Mg-substituted polar orthorhombic Hf$_{0.5}$Zr$_{0.5}$O$_2$ with Mg on 3.12% of cation sites and 1.56% of the O sites vacant to compensate it, (111) film at -2% biaxial strain, one quasi-random Zr16Hf15MgO63 cell
functional: LDA
remark: not checked against measurements
lattice constant a: 5.144 Å
lattice constant b: 4.971 Å
lattice constant c: 4.994 Å

mixed OH- and H-terminated Si(100)-(2×1), one of each on every dimer, OH all on one side of the dimer row, reaction O-H* + O-Si(SiCl3)Cl2* → (O)2Si(SiCl3)Cl* + HCl (later ligand exchange; following O-H* + Si2Cl6 → O-Si(SiCl3)Cl2* + HCl; the grafted Si is bonded to one O of the surface; SiCl3 = trichlorosilyl), 1.18 nm² cell
functional: rev-vdW-DF2//r²SCAN+rVV10
remark: r2SCAN+rVV10 missed its lab check on barriers; may be largely strain
activation barrier: 1.08 eV
reverse barrier (from the adsorbed products): 0.29 eV

the gas-phase dissociative electron attachment e⁻ + Ti(OMe)4(OH2) → Ti(OMe)3(OH2) + OCH3⁻
functional: r²SCAN-D4//ωB97X-D3(BJ)
remark: not checked against measurements
thermochemical threshold energy at 0 K: 2.67 eV

gas-phase reaction Mo((CH3)3CN)2Cl2 → Mo((CH3)3CN)2Cl + Cl
functional: rev-vdW-DF2//PBE0-D3(BJ)
remark: not checked against measurements
reaction enthalpy at 298 K: 426.2 kJ/mol

gas-phase EI fragmentation TaH$_2$F + e⁻ → [TaH$_2$]⁺ + F + 2e⁻
functional: ωB97M-V//ωB97X-D3(BJ)
remark: not checked against measurements
thermochemical threshold energy at 0 K: 14.24 eV

amorphous oxide with a metal composition of In:Ga:Zn = 4:1:1, O atom (bonded to 3 In; 3.69 Å from the defect) at an O vacancy holding one H (charge -1; as H on metal; the missing O was bonded to 3 In and 1 Ga; nearest metals In at 1.6 Å, In at 1.7 Å, In at 2.5 Å, In at 3.3 Å and In at 3.4 Å)
functional: r2SCAN
remark: not checked against measurements; a learned potential made the glass; it may ionize in a larger cell; metals trap two of the electrons, and in HSE06 such forms are almost never as stable as charge +1; without the cell's charged background, about 0.2 eV higher per unit of positive charge; with the core hole its sign may differ
initial-state O 1s binding-energy shift (relative to its element's mean in the defect-free film): -0.65 eV
initial-state O 1s binding-energy shift (relative to the same atom without the defect): -0.22 eV

[Sn(C$_2$H$_4$O$_7$P$_2$)(H$_2$O)$_2$]²⁻ dissolved in water, distorted seesaw, singlet, ligand bound by 2 phosphoryl O, protonated at alcohol O; ligand, in any protonation state: 1-hydroxyethane-1,1-diphosphonate
functional: ωB97M-V/SMD//B3LYP-D4 with no outer waters
intrinsic atomic orbital charge on Sn: 1.09 e
intrinsic atomic orbital charge on the 1-hydroxyethane-1,1-diphosphonate ligand: -3.13 e
mean intrinsic atomic orbital charge per water ligand: 0.02 e
intrinsic atomic orbital charge on the most positive H: 0.410 e

gas-phase negative ion formation via e⁻ + GaCl(OH$_2$) → Ga(OH$_2$) + Cl⁻
functional: B2GP-PLYP-D3(BJ)//ωB97X-D3(BJ)
remark: not checked against measurements
thermochemical threshold energy at 0 K: 1.33 eV